optB88-vdW gives orthorhombic Al5InSb6 (Pmm2) a direction-averaged hole mass mh (harmonic mean) of 0.169 m₀. LDA gives InS (Fm-3m) a density of states within about 0.2 eV of the Fermi energy of 0.488 states/eV per atom and a ⟨vF⟩ of 7.951 10⁵ m/s.